Calculated properties

formula	space group	theory	remark	ΔH_mix relative to TaVAl (Imma) and NbVAl (Imma) [meV per atom]
TaNb3V4Al4	Pmm2, No. 25	optB86b-vdW	doubtful: it includes the strain energy of another functional's geometry	0.782